reaction CCH2CHC* + O* → CCHCHC* + OH* on the Rh(211) surface by rev-vdW-DF2 → C-H distance in the transition state (breaking bond) 1.38 Å, H-O distance in the transition state (forming bond) 1.27 Å, magnitude of the transition state's imaginary frequency (rigid slab) 1492 cm-1, net Bader charge on the adsorbate in the transition state -1.10 e, zero-point correction to the forward barrier -0.14 eV
monolayer MoS2, one impact of a neutral 25 eV H atom, incident along the normal, on a line that passes 1.44 Å from S at the top and 1.89 Å from S at the top, slab at 0 K by PBEsol molecular dynamics (remark: not checked against measurements; one trajectory, not a mean) → greatest recoil energy of any of the slab's atoms 0.01 eV
gaseous LaCl3(NCMe), name: (acetonitrile)trichlorolanthanum by ωB97M-V without VV10//ωB97X-D3(BJ) → dipole moment 10.45 D
nitrided SiO2 on (001) silicon, Si atom (bonded to 1 O at 1.64 Å, 1 F at 1.66 Å and 2 Si at 2.33 Å; bonded to the added F; 1.3 Å into the Si from the interface) at a regular Si-Si bond with added F (charge +1; 1.2 Å into the Si from the interface) in a stack by PBEsol ΔSCF on HSE06 geometries (remark: atoms' shifts narrowly missed their lab check; one small model of the interface; the frozen core made Si's shifts 12% too large in test molecules) → core-level Si 2p binding-energy shift (relative to the mean line inside the Si without the defect) 2.40 eV, initial-state part of the Si 2p shift (relative to the mean line inside the Si without the defect) 1.77 eV, final-state (screening) part of the Si 2p shift (relative to the mean line inside the Si without the defect) 0.63 eV